At the transition-state theory on rev-vdW-DF2//r²SCAN+rVV10 level, the reaction [C7H5O2]* + HfCl4 → Cl* + [C7H5O2]HfCl3* at a full inhibitor layer of benzoic acid (bound by PhCOOH → C7H5O2* + ½ H2; 5.4 per nm²) on bare Cu(111) (1.48 nm² cell, gas at 10 Pa) (remark: not checked against measurements; an inhibitor lifts off the surface, over an unknown barrier; from a constrained structure, not a true saddle; includes a rearrangement of the surface; the top may be a constrained point on the way into the layer; with estimated vibrations) shows a k<sub>B</sub> T² d ln k/dT for the reaction from the adsorbed state at 250 °C of 1.86 eV, a log k (base 10, k in s⁻¹) for the surface reaction from the adsorbed state at 250 °C of -3.9 and a log10 γ (γ = reaction probability per collision) at 250 °C of -18.2. At the transition-state theory on r²SCAN+rVV10 level, the reaction O-H* + Ru(acac)2(CO)2 → O-Ru(acac)(CO)2* + Hacac (Ru(acac)2(CO)2 = bis(acetylacetonato)dicarbonylruthenium) at a full inhibitor layer of (dimethylamino)trimethylsilane (bound by SiMe3(NMe2) + H* → SiC3H9* + C2H7N; 2.8 per nm²), less one molecule per cell, on a-SiO<sub>2</sub> with an OH site density of 4.1 sites/nm² (surface cell area 1.45 nm², p = 10 Pa) (remark: not checked against measurements; crowded by its periodic images; from a constrained structure, not a true saddle; one patch of a glass that a learned potential made; the slab has a lower form; the top may be a constrained point on the way into the layer; with estimated vibrations) shows a k<sub>B</sub> T² d ln k/dT for the reaction from the adsorbed state at 250 °C of 0.93 eV, a log10 of the first-order pre-exponential factor for reaction of the adsorbed species in s⁻¹ at 250 °C of 11.1 and a log k (base 10, k in s⁻¹) for the surface reaction from the adsorbed state at 250 °C of 2.1. According to transition-state theory on optB88-vdW//r²SCAN+rVV10, the reaction MoCl5 → MoCl4* + Cl* at a full inhibitor layer of ethanethiol (bound by EtSH → C2H5S* + ½ H2; 5.0 per nm²), less one molecule per cell, on clean TiN(100) surface (surface cell area 1.78 nm², p = 10 Pa) (remark: not checked against measurements; from a constrained structure, not a true saddle; with estimated vibrations) has a k<sub>B</sub> T² d ln k/dT for the reaction from the adsorbed state at 400 °C of 0.75 eV, a log k (base 10, k in s⁻¹) for the surface reaction from the adsorbed state at 400 °C of 7.6, a common logarithm of the rate coefficient for the reverse process (per second) at 400 °C of 9.1 and a lg(r<sub>f</sub> / s⁻¹) per site, reverse reaction excluded, T = 400 °C of 4.1. According to transition-state theory on r²SCAN+rVV10, the reaction O-H* + ZrCp(NMe2)3 → O-Zr(C5H5)(NMe2)2* + HNMe2 (ZrCp(NMe2)3 = (cyclopentadienyl)tris(dimethylamido)zirconium) at a full inhibitor layer of aniline (bound by aniline + OH* → C6H6N* + H2O; 4.2 per nm²) on a-HfO<sub>2</sub> with an OH site density of 6.7 sites/nm² (surface cell area 1.19 nm², p = 10 Pa) (remark: not checked against measurements; a surface atom is drawn up, over an unknown barrier; from a constrained structure, not a true saddle; one patch of a glass that a learned potential made; with estimated vibrations) has a k<sub>B</sub> T² d ln k/dT for the reaction from the adsorbed state at 250 °C of 2.11 eV, a log10 of the first-order pre-exponential factor for reaction of the adsorbed species in s⁻¹ at 250 °C of 9.7, a log k (base 10, k in s⁻¹) for the surface reaction from the adsorbed state at 250 °C of -10.6, a common logarithm of the rate coefficient for the reverse process (per second) at 250 °C of 10.5 and a log10 γ (γ = reaction probability per collision) at 250 °C of -23.5. According to transition-state theory on optB88-vdW//r²SCAN+rVV10, the reaction [C6H5FN]* + MoCl5 → Cl* + [C6H5FN]MoCl4* at a full inhibitor layer of FC6H4NH2 (bound by FC6H4NH2 → C6H5NF* + ½ H2; 2.7 per nm²) on clean W(110) surface (surface cell area 1.48 nm², p = 10 Pa) (remark: not checked against measurements; each molecule is taken to wait as the bound ion; from a constrained structure, not a true saddle; the adsorbed precursor is ionized, so this holds only at about one per cell; with estimated vibrations) has a k<sub>B</sub> T² d ln k/dT for the reaction from the adsorbed state at 400 °C of 1.07 eV, a log k (base 10, k in s⁻¹) for the surface reaction from the adsorbed state at 400 °C of 3.3 and a lg(r<sub>f</sub> / s⁻¹) per site, reverse reaction excluded, T = 400 °C of 1.9. At the transition-state theory on rev-vdW-DF2//r²SCAN+rVV10 level, the reaction Ru(tmm)(CO)3 → Ru(tmm)(CO)2* + CO* (Ru(tmm)(CO)3 = tricarbonyl(trimethylenemethane)ruthenium) at a full inhibitor layer of benzoic acid (bound by PhCOOH → C7H5O2* + ½ H2; 1.9 per nm²), less one molecule per cell, on clean Ru(0001) surface (surface cell area 1.57 nm², p = 10 Pa) (remark: not checked against measurements; from a constrained structure, not a true saddle; with estimated vibrations) shows a k<sub>B</sub> T² d ln k/dT for the reaction from the adsorbed state at 250 °C of 0.17 eV, a log k (base 10, k in s⁻¹) for the surface reaction from the adsorbed state at 250 °C of 11.5, a common logarithm of the rate coefficient for the reverse process (per second) at 250 °C of 9.5 and a lg(r<sub>f</sub> / s⁻¹) per site, reverse reaction excluded, T = 250 °C of 4.2.